Calculated properties

crystal, space group, system, method, remark, result
gas-phase dissociation As(tBu)Cl2⁻ → AsCl2⁻ + tBu, -, -, ωB97M-V//ωB97X-D3(BJ), not checked against measurements; a ground state's spin is unsure, 0 K dissociation energy 1.95 eV
adsorbate-free Si(100) with p(2×2) dimer buckling, -, "reaction PH2(tBu) → PH(tBu)* + H* (PH2(tBu) = (tert-butyl)phosphine), 1.18 nm² cell", r2SCAN+rVV10, this method missed its lab check on barriers; a lower path may exist, activation energy from the adsorbed state 0.53 eV; ΔETS (vs. separated reactants) -1.27 eV
amorphous HfO2 with 6.7×10¹⁴ OH/cm², -, "reaction [C4H4N]* + Hf(NMe2)4 → NMe2* + [C4H4N]Hf(NMe2)3 (Hf(NMe2)4 = tetrakis(dimethylamido)hafnium) at a full inhibitor layer of pyrrole (bound by pyrrole + OH* → C4H4N* + H2O; 3.3 per nm²), 1.19 nm² cell", ωB97M-V//r2SCAN+rVV10, not checked against measurements; one patch of a glass that a learned potential made; other bonds change too, net reaction energy with reactants and products at infinite separation 0.16 eV
(10-10)-oriented β-Si3N4 with surface concentrations of 4.5 × 10¹⁴ NH2/cm² and 4.5 × 10¹⁴ NH/cm², -, "Cl atom (in Cl3Hf; bonded to Hf) of the adsorbed product of the step N-H* + HfCl4 → N-HfCl3* + HCl, coverage 0.76 per nm²", r2SCAN on r2SCAN+rVV10 geometries, the product may have lower forms, "Cl Bader charge (ground state) -0.61 e; final-state Bader charge of Cl, including the core-hole charge 0.11 e; number of electrons gained by the adsorbate on core-hole formation from Bader analysis, which overestimates the charge transfer 0.21"
gaseous Rh(allyl)(CO)3, -, name: (allyl)tricarbonylrhodium, B2GP-PLYP-D3(BJ)//ωB97X-D3(BJ), not checked against measurements, VIE 8.31 eV; AIE 7.77 eV; AEA (anion rearranges) 0.71 eV; vertical photodetachment energy of the anion in its rearranged form 1.64 eV
amorphous WO3 with 4.1 OH per nm² (a model of tungsten's native oxide), -, "reaction O-[C3H9Si]* + MoO2Cl2 → O-MoOCl2(O[C3H9Si])* at a full inhibitor layer of (dimethylamino)trimethylsilane (bound by SiMe3(NMe2) + H* → SiC3H9* + C2H7N; 2.7 per nm²), less one molecule per cell,, 1.46 nm² cell, gas at 10 Pa", transition-state theory on r2SCAN+rVV10, "not checked against measurements; one patch of a glass that a learned potential made; the product can fall back, so it assumes a further step that takes 1 s; with estimated vibrations", "log10 of the net turnover frequency in s⁻¹ at 250 °C, neglecting competing reactions -9.7; log10 of the net turnover frequency in s⁻¹ at 400 °C, neglecting competing reactions -9.4; log10 of the net turnover frequency in s⁻¹ at 550 °C, neglecting competing reactions -10.4"
IGZO, P2/m, "native O interstitial next to a Sn-for-In substitution, Ga and Zn ordered in rows, charge +1, on the In site with 6 O at 2.15 to 2.21 Å and the O site with 1 Ga at 1.94 Å and 3 In at 2.21 to 2.23 Å, atom: Sn with 6 O at 2.05 to 2.13 Å, part of the defect", r2SCAN ΔSCF, "such values missed their lab check, which had only other elements", Sn 3d XPS chemical shift vs. Sn on the Ga site (q = +1) -0.27 eV; initial-state contribution to the Sn 3d core-level shift relative to substitutional Sn on the Ga site in charge state +1 -0.23 eV; final-state screening term in ΔEB(Sn 3d) relative to Sn_Ga(q = +1) -0.04 eV
CHC* on Hf/N-terminated HfN(100), -, 1.03 nm² cell, RPBE//rev-vdW-DF2, not checked against measurements, mean energy of formation per adsorbate from CH4(g) and H2(g) at 2.9 per nm² 3.65 eV; mean energy of formation per adsorbate from CH4(g) and H2(g) at 4.9 per nm² 3.77 eV; mean energy of formation per adsorbate from CH4(g) and H2(g) at 5.8 per nm² 3.81 eV; mean energy of formation per adsorbate from CH4(g) and H2(g) at 6.8 per nm² 3.86 eV
"dried non-crystalline SiO2 featuring exposed, strained Si sites and free OH groups at an areal density of 1.4 nm⁻²", -, "reaction PCl3 → PCl2* + Cl* (opening one of the surface's Si-O bonds), 1.45 nm² cell, gas at 10 Pa", transition-state theory on rev-vdW-DF2//r2SCAN+rVV10, "this method missed its lab check on sticking probabilities; one patch of a glass that a learned potential made; the product can fall back, so it assumes a further step that takes 1 s; the slab has a lower form", "log10 of the net turnover frequency in s⁻¹ at 150 °C, neglecting competing reactions -1.3; log10 of the net turnover frequency in s⁻¹ at 250 °C, neglecting competing reactions -1.4; log10 of the net turnover frequency in s⁻¹ at 350 °C, neglecting competing reactions -3.0; log10 of the net turnover frequency in s⁻¹ at 450 °C, neglecting competing reactions -4.4"
•Ga≡N3 defect near the SiO2/GaN(1-100) interface, -, "0.7 Å into the GaN from interface 1, total charge 0, reaction: Ga• + H2 → Ga-H + H", RPBE, "one path at one site in one model; the end was held apart, and is no minimum; a doubtful saddle; no saddle lies above both ends; not checked against measurements", reverse energy barrier 0.00 eV
CH3N(CH2)CH3/IrAl(110) with mixed Al/Ir termination, -, -, RPBE//rev-vdW-DF2, the same calculation in rev-vdW-DF2 missed its lab check, "ΔE_form with CH4, NH3 and H2 gases as the energy reference 3.39 eV"
bond scission of adsorbed CH3CHCH2 that gives CH3CHCH* and H* on tungsten (110), -, -, RPBE//rev-vdW-DF2, -, "ETS − EIS, with the adsorbed reactant as initial state 0.31 eV; ETS relative to the gas-phase reactant -0.53 eV"
"three-step thermal ALD of NbSi2 with Nb(CH3O)5, Si2Cl6 and H2 pulses, in that order, on Si-terminated NbSi2(10-12)", -, "doses: 10 Pa for 2 s then 100 Pa for 10 s then 100 Pa for 10 s, with 5 s purges", a mean-field microkinetic model on optB88-vdW//rev-vdW-DF2 (worse than guessing on published processes), "this model missed its lab check; growth from the precursor alone may be false; the model has no sink for the precursor's carbon, so any that stays limits growth; saturation is unsure, as dense layers rebuild the surface; no growth of NbSi2, with solid SiO2 favoured; that may be false, as this functional puts deposition too far uphill", net growth per cycle of niobium at a deposition temperature of 300 °C 0.00 atoms/nm²; net growth per cycle of silicon at a deposition temperature of 300 °C 0.00 atoms/nm²; net growth per cycle of niobium at a deposition temperature of 400 °C 0.00 atoms/nm²; net growth per cycle of silicon at a deposition temperature of 400 °C 0.00 atoms/nm²
"H-covered Ge(001)-2×1, strained by −1.5% in its plane", -, "reaction H* + H* → H2(g) (recombinative desorption; both atoms leave one Ge atom) with both atoms from the first of two neighbouring top atoms that aren't dimerised (GeH-H and GeH-H), 2.48 nm² cell", ωB97M-V//r2SCAN+rVV10 with a CCSD(T) cluster correction, not checked against measurements; includes a rearrangement after desorption, E_des (product) -0.12 eV
reaction Rh(C2H4)2(Cp)* + H* → Rh(C2H4)2* + CpH* on Si-terminated MnP-type RhSi(011) (axes b < a < c), -, -, harmonic transition-state theory on optB88-vdW//rev-vdW-DF2, the same calculation in rev-vdW-DF2 missed its lab check on barriers; DFT didn't follow the whole path, base-10 logarithm of the per-site forward rate constant in s⁻¹ at 200 °C and unit coverages 5.5; base-10 logarithm of the per-site forward rate constant in s⁻¹ at 300 °C and unit coverages 7.0; base-10 logarithm of the per-site forward rate constant in s⁻¹ at 400 °C and unit coverages 8.0; log10 of the reverse reaction rate per site in s⁻¹ at unit coverages and 300 °C -9.2
reaction BiOCl(g) + e⁻ → BiCl⁺(g) + O(g) + 2e⁻, -, -, r2SCAN-D4//ωB97X-D3(BJ), not checked against measurements, minimum energy thermochemically required for the reaction at 0 K 11.76 eV
the gas-phase dissociation MoCl3⁻ → MoCl2 + Cl⁻, -, -, ωB97M-V//ωB97X-D3(BJ), not checked against measurements, 0 K dissociation energy 2.86 eV
(100)-oriented Si0.5Ge0.5 with a 2×1 surface whose dimer atoms each carry one H, -, "etch step H2O2(g) → H2O (near the surface, with no covalent bond to it) + O (on the site's neighbour Si and a further Ge), with the surface's Si-Ge parted (the first reaction of H2O2 near the Si-Si back bond of (*Ge)(*GeH)(*Si)SiH), at a site with one Si that starts bonded to Si at 2.36, Si at 2.36, Si at 2.39 and Ge at 2.41 Å, 1.22 nm² cell", RPBE//r2SCAN+rVV10, not checked against measurements; one random arrangement of the alloy, adsorption energy of the pre-reaction complex (negative if exothermic) 0.15 eV; energy of reaction (infinitely separated reactants to product) -3.28 eV
Sb_4 on 2D hexagonal BN (monolayer), -, "lowest form found, unreacted with the surface", HSE06+D3(BJ)//r2SCAN+rVV10, the same calculation in r2SCAN+rVV10 missed its lab check, "binding energy per atom relative to isolated adatoms (positive = bound) 2.21 eV; average binding energy per atom of the supported cluster, free-atom reference (positive = bound) 2.46 eV; energy cost of dividing into two surface-bound clusters with 2 and 2 atoms 3.33 eV"
gaseous Rh(cod)⁺, -, "cation of: (1,5-cyclooctadiene)rhodium", ωB97M-V//ωB97X-D3(BJ), -, ground state multiplicity M 1
CH3N(C)CH2CH2N(CH3)CH3/NiAl(110) with mixed Al/Ni termination, -, -, optB88-vdW//rev-vdW-DF2, the same calculation in rev-vdW-DF2 missed its lab check, "ΔE_form with CH4, NH3 and H2 gases as the energy reference 5.67 eV"
bond scission of adsorbed CH2CHCHC that gives CHCHCHC* and H* on molybdenum (110), -, -, r2SCAN+rVV10//rev-vdW-DF2, the same calculation in rev-vdW-DF2 missed its lab check, "ETS − EIS, with the adsorbed reactant as initial state 0.35 eV"
"gaseous (1,3-cyclohexadiene)(methylcyclopentadienyl)iridium (Ir(MeCp)(chd))", -, "C atom (bonded to 3 C and Ir), isolated molecule", RPBE ΔSCF on r2SCAN+rVV10 geometries, "its lab check passed, but lacked some of these elements", "C 1s core ionization energy (vacuum-level reference, calibrated using one measured peak) 290.31 eV; ΔBE(C 1s) vs. gas-phase CH4 (reference C bonded to 4 H) -0.53 eV"
the aqueous cleavage of the Si-N bond of Si(OH)2-NH in the ring Si(OH)2NH(SiH2NH)3 (a cluster model of silicon nitride) by acid hydrolysis with H3O⁺, -, "3 further explicit waters, etchant at 1 mol/L, associative path", LC-ωPBE-D3(BJ)/SMD//B3LYP-D4, "this method missed its lab check; in ωB97M-V/SMD it lies below a neighboring minimum, so is no barrier from that side", "ΔG of TS2 vs. separated reactants (H transfer, 25 °C) 35.0 kJ mol⁻¹; relative Gibbs energy of TS3 (Si-N scission, 25 °C, separated reactants = 0) 41.5 kJ mol⁻¹"